Simulation summary

Within r2SCAN+U, RbUBr₄ (C2/c) is found to have a hole mass (along c) of 0.092 m_e, a hole mass (normal to the bc plane) of 9.1 m_e and a hole mass (along b) of 10 m_e.

Within r2SCAN, EuAg (Pnma) is found to have a width of hyperbolic range of 0.00 eV and a mean interband ε2 from 800 to 2500 nm of 33.

Within r2SCAN, SrAuGa₄ (Cmcm) is found to have a states at the Fermi level per eV per atom of its element (Sr 4d) of 0.21, a states at the Fermi level per eV per atom of its element (Au 5d) of 0.066, a states at the Fermi level per eV per atom of its element (Ga 4s) of 0.064 and a states at the Fermi level per eV per atom of its element (Ga 4p) of 0.21.

BaLa₄Au₅ (P4/mmm) was studied in r2SCAN, where its unscreened plasma energy of free electrons equals 4.36 eV, its least unscreened plasma energy over polarisations equals 3.39 eV, its lowest plasmon equals 10.11 eV, its plasmonic quality −ε1/ε2 at 633 nm equals 0.42, its sunlight absorbed by an opaque piece equals 39 % and its daylight through a 10 nm film equals 42 %.

Within r2SCAN, Ba₂Pd₄GaSn₃ (P4̄m2) is found to have a volume of 23.8 Å³/atom.

Within r2SCAN+rVV10, BaLaPdSe₃ (Cmcm) is found to have a colour CIELAB (L*) of 52, a colour CIELAB (a*) of 5, a colour CIELAB (b*) of -11 and a colour CIELAB (C*) of 12.

Within r2SCAN, Sc₂MgAg (P4/mmm) is found to have a nearest neighbours (Sc–Ag) of 2.97 Å and a nearest neighbours (Sc–Mg) of 3.09 Å.

LaAu₂Ga₃ (P6/mmm) was studied in r2SCAN, where its formation energy equals -0.57 eV/atom.

La3ZnAl (Cmcm) was studied in r2SCAN, where its calculated band gap equals 0.00 eV.

alpha-K₂Hg₃Ge₂S₈ was studied in r2SCAN+rVV10, where its formation energy equals -0.66 eV/atom.

Sc4AuZnGa2 (R-3m) was studied in r2SCAN, where its formation energy equals -0.65 eV/atom.

Sc₂Pt₂Al₃Ge (Cm) was studied in r2SCAN, where its plasma frequency equals 3.47 eV, its rms Fermi velocity equals 5.64 ×10⁵ m/s, its resistivity times mean free path equals 25.3 ×10⁻¹⁶ Ω m², its lowest plasma frequency equals 2.32 eV, its highest plasma frequency equals 4.27 eV and its resistivity times mean free path along best axis equals 17.1 ×10⁻¹⁶ Ω m².